{"compound": "Zn₂MnHf", "space_group": "R3m", "method": "r²SCAN", "calculated energy band gap [eV]": 0.0}
{"compound": "GaRhYSb₃", "space_group": "C2/m", "method": "r2SCAN+rVV10", "enthalpy of formation [eV per atom]": -0.5}